We ran r2SCAN molecular dynamics on the recoil ejection of MoH from the surface of molybdenum (110) (clean starting surface, added hydrogen coverage 7.2 nm⁻²) (outward normal recoil on the MoH moiety as a whole, bridging ligands shared with neighbours included, surface coordination 10 Mo-Mo/1 Mo-H/2 H-Mo, Mo 1.11 Å down from the highest atom, 0.84 nm² surface cell, 0 K) (remark: not checked against measurements) and found that its estimated outward kinetic energy Ek retained by the molybdenum atom after ejection by a recoil of 8.089 eV is 0.12 eV and its estimated outward kinetic energy Ek retained by the molybdenum atom after ejection by a recoil of 12.58 eV is 4.69 eV.